crystal & space group & system & theory & remark & result \\
\hline
amorphous indium zinc oxide with an atomic In:Zn ratio of 1:5 & - & O atom (neighbours Zn at 1.96 Å (which has 4 O), Zn at 1.99 Å (4 O), Zn at 2.00 Å (4 O), In at 2.12 Å (5 O)), defect-free, quenched sample 5 & LAK ΔSCF on r²SCAN geometries & not checked against measurements; a learned potential made the glass & O 1s core-level shift (CLS) from the mean O binding energy in the pristine film 0.00 eV \\
amorphous Ga-Zn oxide (Ga:Zn = 5:1) & - & O atom (of a hydroxyl; neighbours Ga at 1.90 Å (which has 4 O), Ga at 2.01 Å (5 O); H at 1.001 Å; 1.0 Å from the defect) at interstitial H (charge -1; as a hydroxyl; nearest metals Ga at 2.3 Å, Ga at 2.4 Å, Ga at 2.6 Å, Zn at 2.7 Å and Ga at 3.1 Å) & r²SCAN ΔSCF & a learned potential made the glass; metals trap two of the electrons; without the cell's charged background, about 0.2 eV higher per unit of positive charge & O 1s core-level shift (CLS) from the mean O binding energy in the pristine film 0.67 eV \\
amorphous Ga$_{2}$O$_{3}$ (a-Ga$_{2}$O$_{3}$) & - & O atom (neighbours Ga at 1.83 Å (which has 4 O), Ga at 1.87 Å (4 O), Ga at 1.91 Å (5 O); 3.2 Å from the defect) at an O vacancy (charge +2; the missing O was bonded to 3 Ga; nearest metals Ga at 1.8 Å, Ga at 2.1 Å, Ga at 2.4 Å, Ga at 2.8 Å and Ga at 3.3 Å) & HSE06 ΔSCF on r²SCAN geometries & not checked against measurements; a learned potential made the glass; the structure isn't a minimum in HSE06; includes a lasting rearrangement of the glass; without the cell's charged background, about 0.2 eV higher per unit of positive charge & O 1s core-level shift (CLS) from the mean O binding energy in the pristine film 0.64 eV \\
In-Ga-Zn oxide (amorphous, 3:1:1 metal atomic ratio) & - & O atom (neighbours In at 2.11 Å (which has 5 O), In at 2.16 Å (5 O), In at 2.26 Å (5 O), In at 2.52 Å (6 O)), defect-free, quenched sample 8 & r²SCAN ΔSCF & not checked against measurements; a learned potential made the glass & O 1s core-level shift (CLS) from the mean O binding energy in the pristine film -0.02 eV \\
(0001) face of hexagonal-phase La$_{2}$O$_{3}$ after hydroxylation, with OH at an areal density of 10.0 nm⁻² & - & surface O atom (bonded to H and 2 La; accepting an H bond from O; 0.2 Å above the adsorbate-free surface's top heavy atom) beside the adsorbed product of the step O-Ta(NMe2)4* + H2O → O-Ta(NMe2)3(OH)* + HNMe2 (earlier: Ta(NMe2)5 binds at O-H and loses NMe2 as HNMe2), coverage 0.83 per nm² & HSE06 ΔSCF on r²SCAN+rVV10 geometries & its lab check passed, but had no case like this; one of several forms of this termination; the surface is metastable, as it has a lower form; the substrate's O line converged slowly; the product may have lower forms; a little less sure, as it converged slowly & O 1s binding energy shift relative to the substrate peak 2.40 eV \\
amorphous In-Zn oxide (In:Zn = 2:1) & - & O atom (neighbours Zn at 1.98 Å (which has 4 O), In at 2.11 Å (5 O), In at 2.16 Å (5 O), In at 2.22 Å (5 O)), defect-free, quenched sample 4 & LAK ΔSCF on r²SCAN geometries & not checked against measurements; a learned potential made the glass & O 1s core-level shift (CLS) from the mean O binding energy in the pristine film 0.58 eV \\
amorphous In-Ga oxide (In:Ga = 1:5) & - & O atom (neighbours Ga at 1.86 Å (which has 4 O), Ga at 1.90 Å (4 O), In at 2.09 Å (5 O); 2.36 Å from the defect) at an O vacancy holding one H (charge +1; as H on metal; the missing O was bonded to 1 In and 2 Ga; nearest metals Ga at 1.7 Å, In at 2.1 Å, Ga at 2.3 Å, Ga at 3.2 Å and Ga at 3.4 Å) & LAK ΔSCF on r²SCAN geometries & not checked against measurements; a learned potential made the glass; without the cell's charged background, about 0.2 eV higher per unit of positive charge & O 1s core-level shift (CLS) from the mean O binding energy in the pristine film 0.61 eV \\
amorphous HfO$_{2}$/monolayer WSe$_{2}$ stack & - & O atom (bonded to 3 Hf at 2.03 to 2.24 Å; 2.1 Å from the defect's centre; 1.3 Å into the amorphous HfO2 from the interface) at an O vacancy (charge 0; 1.5 Å into the amorphous HfO2 from the interface) in a stack & PBEsol ΔSCF on HSE06+D3(BJ) geometries & atoms' shifts narrowly missed their lab check; one small model of the interface & O 1s BE shift vs. the same atom without the defect 0.56 eV; initial-state component of the O 1s CLS vs. the same atom in the defect-free cell 0.81 eV; final-state component of the O 1s CLS vs. the same atom in the defect-free cell -0.25 eV \\
In-Ga-Zn oxide (amorphous, 3:2:1 metal atomic ratio) & - & O atom (neighbours Ga at 1.84 Å (which has 5 O), In at 2.03 Å (5 O), In at 2.15 Å (6 O)), defect-free, quenched sample 4 & HSE06 ΔSCF on r²SCAN geometries & not checked against measurements; a learned potential made the glass & O 1s core-level shift (CLS) from the mean O binding energy in the pristine film -0.14 eV \\
amorphous gallium zinc oxide with an atomic Ga:Zn ratio of 1:2 & - & O atom (of a hydroxyl; neighbours Zn at 1.99 Å (which has 4 O), Zn at 2.01 Å (4 O), Zn at 2.03 Å (5 O); H at 0.985 Å; 0.99 Å from the defect) at interstitial H (charge +1; as a hydroxyl; nearest metals Zn at 2.4 Å, Zn at 2.4 Å, Zn at 2.4 Å, Ga at 2.6 Å and Zn at 2.8 Å) & LAK ΔSCF on r²SCAN geometries & a learned potential made the glass; includes a lasting rearrangement of the glass; without the cell's charged background, about 0.2 eV higher per unit of positive charge & O 1s core-level shift (CLS) from the mean O binding energy in the pristine film 0.90 eV \\
amorphous ZrO$_{2}$ on an amorphous Al$_{2}$O$_{3}$ substrate & - & O atom (bonded to 3 Zr at 2.07 to 2.19 Å; 1.6 Å from the defect's centre; 2.6 Å into the amorphous ZrO2 from the interface) at an O vacancy (charge +2; 4.1 Å into the amorphous ZrO2 from the interface) in a stack & r²SCAN ΔSCF on HSE06 geometries & atoms' shifts narrowly missed their lab check; one small model of the interface; includes a wider rearrangement of the stack & O 1s BE shift vs. the same atom without the defect 0.37 eV \\
amorphous indium gallium oxide with an atomic In:Ga ratio of 3:1 & - & O atom (neighbours In at 2.02 Å (which has 4 O), In at 2.10 Å (5 O), In at 2.12 Å (6 O); 3.16 Å from the defect) at an O vacancy (charge +2; the missing O was bonded to 2 In and 1 Ga; nearest metals Ga at 2.1 Å, In at 2.5 Å, In at 2.7 Å, In at 3.1 Å and In at 3.2 Å) & LAK ΔSCF on r²SCAN geometries & not checked against measurements; a learned potential made the glass; without the cell's charged background, about 0.2 eV higher per unit of positive charge & O 1s core-level shift (CLS) from the mean O binding energy in the pristine film -0.38 eV \\
amorphous InGaZnO$_{4}$ (a-InGaZnO$_{4}$) & - & O atom (neighbours Ga at 2.02 Å (which has 5 O), In at 2.08 Å (5 O), In at 2.10 Å (5 O), Zn at 2.40 Å (5 O); 2.55 Å from the defect) at an O vacancy with one H 2.2 Å away (charge -1; as H on metal; the missing O was bonded to 1 In, 1 Ga and 1 Zn; the metals nearest to the vacant site are In at 1.6 Å, Ga at 1.7 Å, Zn at 2.5 Å, Zn at 2.7 Å and Ga at 3.7 Å) & r²SCAN ΔSCF & not checked against measurements; a learned potential made the glass; metals trap two of the electrons, and in HSE06 such forms are almost never as stable as charge +1; without the cell's charged background, about 0.2 eV higher per unit of positive charge & O 1s core-level shift (CLS) from the mean O binding energy in the pristine film -0.50 eV \\
amorphous In-Ga-Zn oxide (In:Ga:Zn = 1:2:1) & - & O atom (of those within 4 Å) whose 1s level changes most at an O vacancy holding one H (charge -1; with two electrons trapped on metals) & r²SCAN ΔSCF & not checked against measurements; a learned potential made the glass; without the cell's charged background, about 0.2 eV higher per unit of positive charge; some sites may ionize in a larger cell; some sites aren't minima in HSE06; some sites include a lasting rearrangement of the glass; most sites are probably less stable than at charge +1 & site-averaged O 1s CLS (28 sites, site BE minus mean O BE in the defect-free film) -0.37 eV; lowest of 28 site-resolved oxygen 1s binding-energy shifts, with the oxygen mean in the defect-free film taken as zero -1.26 eV; O 1s binding energy minus its mean over O atoms in the defect-free film, highest of 28 sites 0.49 eV; site-averaged oxygen 1s core-electron binding energy shift (ΔCEBE) for the 5 sites bonded to 2 gallium and 1 zinc atoms, relative to the oxygen mean in the defect-free film -0.41 eV; site-averaged oxygen 1s core-electron binding energy shift (ΔCEBE) for the 5 sites bonded to 1 indium and 2 gallium atoms, relative to the oxygen mean in the defect-free film -0.28 eV; O 1s core-level shift (CLS) averaged over the 4 sites with 1 In, 1 Ga and 1 Zn as bonded neighbours, referenced to the mean O binding energy in the defect-free film -0.49 eV \\
In-Ga-Zn oxide (amorphous, 2:3:1 metal atomic ratio) & - & O atom (neighbours Ga at 1.86 Å (which has 4 O), Ga at 1.87 Å (4 O), In at 2.20 Å (6 O)), defect-free, quenched sample 6 & r²SCAN ΔSCF & not checked against measurements; a learned potential made the glass & O 1s core-level shift (CLS) from the mean O binding energy in the pristine film 0.59 eV \\
alpha-tin monoxide & - & sodium–vacancy complex ($\mathrm{Na_{Sn}}$–$\mathrm{v_{O}}$), charge +1, atom: O with 3 Sn at 2.13 to 2.18 Å and 1 Na at 2.27 Å, 2.3 Å from the defect & r²SCAN ΔSCF & such values missed their lab check & O 1s XPS chemical shift relative to the defect-free host -0.05 eV; initial-state contribution to the O 1s core-level shift relative to the perfect crystal -0.23 eV; final-state term of the O 1s CLS (referenced to the defect-free bulk) 0.18 eV \\
amorphous Al$_{2}$O$_{3}$ on an amorphous In$_{3}$GaZn$_{2}$O$_{8}$ substrate & - & O atom (bonded to 1 H at 0.96 Å, 1 Al at 1.91 Å and 1 In at 2.11 Å; bonded to the added H; 0.6 Å into the amorphous In3GaZn2O8 from the interface) at an In vacancy with added 2 H (charge -1; 2.0 Å into the amorphous In3GaZn2O8 from the interface) in a stack & r²SCAN ΔSCF on HSE06 geometries & atoms' shifts narrowly missed their lab check; one small model of the interface & O 1s BE shift vs. the same atom without the defect 1.50 eV \\
amorphous In-Ga-Zn oxide (In:Ga:Zn = 1:3:6) & - & O atom (of those within 4 Å) whose 1s level changes most at an O vacancy holding one H (charge +1) & r²SCAN ΔSCF & not checked against measurements; a learned potential made the glass; without the cell's charged background, about 0.2 eV higher per unit of positive charge; some sites include a lasting rearrangement of the glass & site-averaged O 1s CLS (24 sites, site BE minus mean O BE in the defect-free film) 0.23 eV; lowest of 24 site-resolved oxygen 1s binding-energy shifts, with the oxygen mean in the defect-free film taken as zero -0.54 eV; O 1s binding energy minus its mean over O atoms in the defect-free film, highest of 24 sites 0.93 eV; site-averaged oxygen 1s core-electron binding energy shift (ΔCEBE) for the 4 sites bonded to 2 gallium and 1 zinc atoms, relative to the oxygen mean in the defect-free film 0.41 eV; site-averaged oxygen 1s core-electron binding energy shift (ΔCEBE) for the 5 sites bonded to 1 gallium and 2 zinc atoms, relative to the oxygen mean in the defect-free film 0.01 eV; site-averaged oxygen 1s core-electron binding energy shift (ΔCEBE) for the 8 sites bonded to 1 gallium and 3 zinc atoms, relative to the oxygen mean in the defect-free film 0.34 eV \\
clean (111)-oriented Cu$_{2}$O surface & - & O atom (bonded to C, and to Cu of the surface; accepting an H bond from O) of intact adsorbed acetylacetone (enol), coverage 0.81 per nm² & r²SCAN ΔSCF on r²SCAN+rVV10 geometries & not checked against measurements; another termination may be more stable; the surface is metastable, as it has a lower form; includes a rearrangement of the slab; less sure, as electrons probably drifted into a level that the hole pulls down & O 1s binding energy shift relative to O bonded to C in gas-phase acetylacetone 0.29 eV; screening (final-state) part of the O 1s binding-energy shift vs. O bonded to C in gas-phase acetylacetone -1.83 eV \\
hydroxylated α-Al$_{2}$O$_{3}$ (0001) facet with bridge-bonded OH at a surface concentration of 15.3/nm² & - & O atom (in AlHO; bonded to H and Al) of the adsorbed product of the step (O)2AlMe* + H2O → (O)2Al(OH)* + CH4 (earlier: AlMe3 monomer binds at O-H and loses Me as CH4, then the grafted group loses Me as CH4 to another O-H), coverage 0.73 per nm² & PBEsol ΔSCF on r²SCAN+rVV10 geometries & not checked against measurements; the product may have lower forms & shift in O 1s core ionisation energy relative to oxygen attached to 2 H in H$_{2}$O gas -4.12 eV \\
hafnium silicate (HfSiO$_{4}$) & I4$_{1}$/amd, tetragonal & phosphorus–silicon complex ($\mathrm{P_{Si}}$–$\mathrm{Si_{Hf}}$), charge +1, atom: O with 1 P at 1.51 Å and 1 Hf at 2.10 Å, 1.5 Å from the defect & HSE06 ΔSCF on r²SCAN geometries & such values missed their lab check & O 1s XPS chemical shift relative to the defect-free host 0.64 eV \\
fluorinated monoclinic HfO$_{2}$(001) surface with 7.6 bridging F atoms per nm² & - & O atom (bonded to H and C, and to Hf of the surface; donating an H bond to O) of intact adsorbed iPrOH, coverage 0.95 per nm² & HSE06 ΔSCF on r²SCAN+rVV10 geometries & not checked against measurements; one of several forms of this termination; the surface is metastable, as it has a lower form & core-electron binding-energy shift of O 1s relative to O bonded to H and C in isopropanol vapour 0.42 eV \\
amorphous HfO$_{2}$/monolayer WS$_{2}$ stack & - & O atom (bonded to 1 H at 0.96 Å and 3 Hf at 2.22 to 2.33 Å; bonded to the added H; 6.0 Å into the amorphous HfO2 from the interface) at interstitial H (charge +1; 5.8 Å into the amorphous HfO2 from the interface) in a stack & HSE06 ΔSCF on HSE06+D3(BJ) geometries & atoms' shifts narrowly missed their lab check; one small model of the interface & O 1s BE shift vs. the same atom without the defect 2.43 eV \\
amorphous Al$_{2}$O$_{3}$ on an amorphous InGa$_{3}$Zn$_{2}$O$_{8}$ substrate & - & O atom (bonded to 3 Al at 1.77 to 1.85 Å; 3.2 Å from the defect's centre; 3.5 Å into the amorphous Al2O3 from the interface) at an O vacancy (charge +2; 1.2 Å into the amorphous Al2O3 from the interface) in a stack & HSE06 ΔSCF & atoms' shifts narrowly missed their lab check; one small model of the interface; includes a wider rearrangement of the stack; atoms move off their sites & ΔBE(O 1s) vs. the interior mean of defect-free amorphous Al$_{2}$O$_{3}$ 0.82 eV \\
La-doped HfO2/SiO2 on Si(001) & - & O atom (bonded to 2 Si at 1.63 to 1.64 Å with an angle of 142°; 3.8 Å from the defect's centre; 2.0 Å into the amorphous SiO2 from the SiO2/HfO2 interface nearest the channel's lower face) at a Si dangling bond (backed by two Si and one O) with added OH (charge 0; 0.7 Å into the amorphous SiO2 from the Si/SiO2 interface at the channel's lower face) in a stack & r²SCAN ΔSCF on HSE06 geometries & atoms' shifts narrowly missed their lab check; one small model of the interface & O 1s XPS peak shift on the binding-energy scale, measured from the mean position inside the defect-free amorphous SiO$_{2}$ covering the top of the channel 0.00 eV \\
cubic scandium oxide & Ia-3, cubic & nitrogen–vacancy complex ($\mathrm{N_{O}}$–$\mathrm{v_{Sc}}$), charge +2, on the Sc site with 6 O at 2.08 to 2.16 Å, atom: O with 1 N at 1.27 Å and 3 Sc at 2.33 to 2.53 Å, 1.3 Å from the defect & r²SCAN ΔSCF & such values missed their lab check; less sure, as charge may have moved towards the hole & O 1s XPS chemical shift relative to the defect-free host 4.26 eV; final-state term of the O 1s CLS (referenced to the defect-free bulk) 0.08 eV \\
α-cristobalite SiO2(101) with 2.4 OSiMe3 and 2.4 OH per nm² & - & O atom (in a molecule with no bond to the surface; bonded to H and C; donating an H bond to O) of intact adsorbed 2,2,6,6-tetramethyl-3,5-heptanedione (enol), coverage 0.61 per nm² & r²SCAN ΔSCF on r²SCAN+rVV10 geometries & not checked against measurements; one of several forms of this termination & core-level O 1s binding-energy shift (relative to O bonded to H and C in gaseous Hthd) -0.01 eV; initial-state part of the O 1s shift (relative to O bonded to H and C in gaseous Hthd) 0.75 eV; final-state (screening) part of the O 1s shift (relative to O bonded to H and C in gaseous Hthd) -0.76 eV \\
wurtzite ZnO(10-10) hydroxylated to 3.0 terminal and 3.0 bridging OH plus 3.0 adsorbed H$_{2}$O per nm² & - & O atom (in ClMoO2; bonded to Mo; one of 2 alike) of reacted MoO2Cl2 (split into ClHMoO3 (with OH from the slab, with no bond to the surface) and Cl (on Zn)), coverage 0.75 per nm² & r²SCAN ΔSCF on r²SCAN+rVV10 geometries & not checked against measurements; other products may be lower; less sure, as electrons probably drifted into a level that the hole pulls down & O 1s XPS chemical shift referenced to the O atom bonded to Mo in the free MoO$_{2}$Cl$_{2}$ molecule -2.28 eV; screening contribution to the O 1s binding energy shift with respect to O bound to Mo in gaseous MoO$_{2}$Cl$_{2}$ -1.05 eV \\
amorphous SiO$_{2}$ on an amorphous InGaZnO$_{4}$ substrate & - & O atom (bonded to 1 Si at 1.64 Å and 2 In at 2.13 to 2.34 Å; 2.8 Å from the defect's centre; 0.1 Å into the amorphous SiO2 from the interface) at an O vacancy with added NH (charge 0; 1.6 Å into the amorphous InGaZnO4 from the interface) in a stack & PBEsol ΔSCF on HSE06 geometries & atoms' shifts narrowly missed their lab check; one small model of the interface & O 1s BE shift vs. the same atom without the defect -0.24 eV; initial-state component of the O 1s CLS vs. the same atom in the defect-free cell -0.22 eV; final-state component of the O 1s CLS vs. the same atom in the defect-free cell -0.02 eV \\
α-quartz germanium dioxide & P3$_{1}$21, trigonal & fluorine–vacancy complex ($\mathrm{F_{O}}$–$\mathrm{v_{Ge}}$), charge -3, atom: O with 2 Ge at 1.75 to 1.90 Å, part of the defect & r²SCAN ΔSCF & such values missed their lab check; an unsure alignment & O 1s XPS chemical shift relative to the defect-free host -2.90 eV; initial-state contribution to the O 1s core-level shift relative to the perfect crystal -2.67 eV \\
amorphous Al$_{2}$O$_{3}$ on an amorphous SiO$_{2}$ substrate & - & O atom (bonded to 3 Al at 1.78 to 1.92 Å; 2.7 Å from the defect's centre; 0.5 Å into the amorphous Al2O3 from the interface) at interstitial O (charge -2; 0.4 Å into the amorphous SiO2 from the interface) in a stack & PBEsol ΔSCF on HSE06 geometries & atoms' shifts narrowly missed their lab check; one small model of the interface; includes a wider rearrangement of the stack; atoms move off their sites; a lower structure may be missing & O 1s BE shift vs. the same atom without the defect -1.80 eV; initial-state component of the O 1s CLS vs. the same atom in the defect-free cell -1.57 eV; final-state component of the O 1s CLS vs. the same atom in the defect-free cell -0.23 eV \\
Si(001) with an overlayer of HfO$_{2}$ & - & O atom (bonded to 1 H at 0.96 Å and 2 Hf at 2.11 to 2.19 Å; bonded to the added H; 2.3 Å into the amorphous HfO2 from the interface) at an O vacancy with added 2 H (charge +2; 1.4 Å into the amorphous HfO2 from the interface) in a stack & HSE06 ΔSCF & atoms' shifts narrowly missed their lab check; one small model of the interface; the passivant doesn't stay bonded at the defect & O 1s BE shift vs. the same atom without the defect 2.67 eV \\